Simulation summary

HSEsol predicts that Mn1 Na1 O4 Rb2 [P2_1/m, monoclinic] has a net magnetization of 0.25 μ_B/atom.
vdW-DF-cx gives a neutral scandium vacancy (site 1 of 4) in Al3 N7 Sc4 [Cm, monoclinic] (cell size N_atoms = 42) (remark: doubtful: the moment doesn't fit the electron count, so bands are partly filled on this k-mesh) a net spin magnetisation per cell of 0.586 μ_B and a largest single-site spin moment (m_max) of 0.052 μ_B.
PET-OMat-S (machine-learned potential) predicts that Co1 Cu1 Pt2 [R-3m, rhombohedral] (remark: without LO-TO splitting) has a highest optical phonon frequency at Γ of 236 cm⁻¹.
HSE06 hybrid DFT gives Mg1 Pb2 S2 Se1 (11-20) [P3m1, trigonal] (film thickness 6.1 Å) a surface energy σ of 0.49 J/m^2.